Formula	Space group	System	Theory	DOS within ~0.4 eV of E_F [states/eV per atom]
La2PdAs2	P63/mmc	neutral La interstitial, 30-atom cell	DFT (r2SCAN)	0.281